- NaTi2O4 [Pnma]: hybrid DFT (HSE06) maximum magnitude of the atomic-sphere moment μ(Ti) 0.38 μ_B